1. InP, beryllium incorporated on the indium sublattice complexed with oxygen incorporated on the phosphorus sublattice, charge +2, atom: Be with 1 O at 1.50 Å and 2 P at 2.14 Å, part of the defect: r2SCAN meta-GGA Bader charge of Be (ground state) 1.63 e
2. ZrB2 (P6/mmm), Be migration by the vacancy mechanism, on Zr's site, paired with a vacancy of Zr: r2SCAN meta-GGA Bader charge of Be (at the transition state) 1.44 e, magnetic moment of Be (at the transition state) 0 μB, relaxation volume (at the transition state) -3.3 Å³, shortest Be-B distance (at the transition state) 2.08 Å, shortest Be-Zr distance (at the transition state) 2.59 Å
3. Au (Fm-3m), Be on Au's site at the intrinsic stacking fault on (111): r²SCAN (VASP) Bader charge of Be (on the site nearest the fault plane) 1.5 e, shortest Be-Au distance (on the site nearest the fault plane) 2.386 Å, displacement of Be off its site (on the site nearest the fault plane) 0.78 Å, Bader charge of Be (far from the fault) 1.5 e, shortest Be-Au distance (far from the fault) 2.413 Å, displacement of Be off its site (far from the fault) 0.75 Å
4. Nb2N (P-31m), beryllium diffusing interstitially: r2SCAN meta-GGA Bader charge of Be (at the transition state) 0.51 e, magnetic moment of Be (at the transition state) 0 μB, relaxation volume (at the transition state) 8.5 Å³, shortest Be-Nb distance (at the transition state) 2.05 Å